Compound, Case, Theory, Remark, Result
monoclinic HfO2, "nitrogen-on-oxygen substitution complexed with a sulfur-on-oxygen substitution, charge -1, on the O site with 3 Hf at 2.04 to 2.14 Å and the O site with 4 Hf at 2.14 to 2.25 Å, atom: Hf with 5 O at 2.10 to 2.22 Å, 1 N at 2.12 Å and 1 S at 2.38 Å, 2.1 Å from the defect", HSE06 ΔSCF on r²SCAN geometries, "such values missed their lab check, which had only other elements; the frozen core may make Hf's shifts 10 to 20% too large", Hf 4f binding energy shift with respect to the pristine bulk -0.84 eV
HfO2 on Si(001), Hf atom (bonded to 5 O at 1.99 to 2.22 Å; 2.0 Å from the defect's centre; 2.6 Å into the amorphous HfO2 from the interface) at an O vacancy (charge +1; spin moment 1 μB; 0.9 Å into the amorphous HfO2 from the interface) in a stack, HSE06 ΔSCF, "atoms' shifts narrowly missed their lab check; one small model of the interface; the mean of any spin-split line; includes a move of the unpaired electrons, which photoemission may not show; the frozen core made Hf's shifts 21% too large in test molecules", hafnium 4f binding energy minus its average over the interior of the amorphous HfO2 lacking the defect 0.05 eV